compound, symmetry, system, method, result
Na2CuSbBr6, "R3, No. 146", -, "r²SCAN, of the electrons alone, at long wavelengths", refractive index anisotropy (Δn) 0.123; real part of the refractive index 2.017
RbInTe2, "I4/mcm, No. 140", temperature: 300, "Boltzmann equation in PET-MAD, on a structure that the potential relaxed and DFT didn't", "MLIP-BTE fraction of phonon thermal conductivity arising from intermode tunneling at 300 K 5 %; relative weight of the four-phonon channel in the scattering of phonons that carry heat, from MLIP-based Boltzmann transport at 300 K 15 %; MLIP-BTE mean free path Λ50 at 50% thermal conductivity accumulation at 300 K 12.1 nm"